Simulation summary

## Tl₂HSI [P4mm]
HSE06 results
mean electron effective mass: 0.39 m_e